Formula; Space group; System; Method; Formation enthalpy [eV/atom]
Cd3BeS3Se; R3m, rhombohedral; -; RPBE; -0.6
MoNbSe4; -; two-dimensional crystal; vdW-DF-cx; -0.7